Simulation summary

formula	space group	case	theory	volume [Å³/atom]
Sr2RuSnO6	C2/m	-1% uniaxial strain along [100]	GGA-PBEsol	12.6